Computed values

Within PBE0-D3(BJ) on r2SCAN+rVV10 geometries, the reaction Si-H + HF → Si-F + H2 of one molecule with one Si-H bond in SiN:H (amorphous, H content 20 at.%, model Si44N62H26) (via the lowest-energy TS located among the bonds studied) (remark: barely checked against measurements; the glass is a bond-switching model; probably about 0.2 eV too low, to judge by coupled cluster on molecules) is found to have an activation barrier (from the molecule's lowest state beside the bond) of 1.37 eV.

Within HISS, an O vacancy with Mg in place of Hf beside it near the interface of amorphous HfO2 on amorphous In2O3 (0.0 angstroms inside the HfO2 (amorphous) from interface 1) (remark: one site in one model; a lower structure may be missing; a hybrid's energy for a metal is a doubtful reference; not checked against measurements) is found to have a passivation reaction energy (negative if exothermic) exchanging atoms with hcp Mg and hcp Hf (Fermi level at mid-gap of amorphous In2O3) of 5.86 eV.

Within r2SCAN on r2SCAN+rVV10 geometries, a Cl atom (in Cl5Si2; bonded to Si; one of 5 alike) of reacted Si2Cl6 (split into Cl5Si2 (on Co) and Cl (on Co and Si)) on clean CoSi2(111) surface with Si–Co–Si trilayer termination (coverage = 0.91/nm2) (remark: other products may be lower) is found to have a Bader charge of Cl (ground state) of -0.72 e and a range of the initial-state Cl 2p3/2 shifts over the like atoms (highest less lowest) of 0.29 eV.

a single Ru adatom on Cu(100) with Ni in a quarter of its top layer was studied in r2SCAN+rVV10 (remark: the added element's arrangement is assumed), where its distance to the nearest Cu atom (at the easiest hop's saddle) equals 2.34 Å, its height above the clean surface's outermost atom (at the easiest hop's saddle) equals 1.78 Å, its Bader charge (at the easiest hop's saddle) equals 0.10 e and its magnitude of its Hirshfeld spin moment (at the easiest hop's saddle) equals 2.66 μB.

Within ωB97M-V without VV10//ωB97X-D3(BJ), gaseous ScCp3 (name: tris(cyclopentadienyl)scandium) is found to have a dipole moment of 0.01 D.

Within r2SCAN+rVV10, the (11-20) 180° domain wall in wurtzite Al0.750Mg0.125Hf0.125N (armchair inversion domain boundary, single random configuration of 240 sites) (remark: not checked against measurements) is found to have a wall energy of 268 mJ/m² and a mean barrier for the wall to move one step, held flat of 194 mJ/m².

Within PBEsol, a 4-atom In cluster on bare tetragonal W2N(001), of the β-Mo2N type (lowest heaped or upright form) (remark: the surface is metastable, as it has a lower form) is found to have a shortest In-In distance within the cluster of 2.83 Å, a shortest distance to a surface N atom of 2.43 Å, a net Bader charge on the cluster of 0.10 e, a net Hirshfeld spin moment on the cluster of 0.0 μB and an adhesion energy against the free cluster frozen in this shape (positive if bound) of 8.17 eV.

Off-center F on Si's site in TiSi2 (Cmcm) (the 4c Si site whose nearest neighbor is Si at 2.51 Å) was studied in RPBE (remark: not checked against measurements), where its formation energy relative to that of F's most stable site (extreme Ti-rich limit, where a native defect costs no energy) equals 0.21 eV, its formation energy relative to that of F's most stable site (extreme Si-rich limit, where a native defect costs no energy) equals 0.93 eV and its formation energy relative to that of F's most stable site (chemical potentials midway between their two extremes) equals 0.21 eV.